PBEsol run on 4H-zinc sulphide finished: theoretical lowest direct bandgap = 1.990 eV; vs lab value: band gap 3.85 eV (4H)